Calculated properties

Compound & Space group & Method & Remark & Result & experimental value \\
\hline
monoclinic C2H4N2Te2 & #14 & r2SCAN+D3(BJ) & - & electron effective mass 1.05 electron masses & - \\
orthorhombic Cu2Te & #63 & PET-MAD-S 1.6 (machine-learned potential) & doubtful: it includes the strain energy of another functional's geometry & formation energy 0.00 eV per atom & Cu2Te (phase not stated): formation enthalpy = -10 kcal/mol (298 K) \\